Compound; System; Method; Maximum spin magnetic moment on a single atom [μB]; measured
tetragonal rutile VO2; magnetic configuration: parallel; MS-PBEl; 1.122; -
alpha-BiFeO3; applied [1-100]–[0001] shear of +6.75%; r2SCAN+rVV10; 3.949; unstrained BiFeO3 (perovskite, R3c): ordered moment = 3.7 μB (for Fe, neutron diffraction)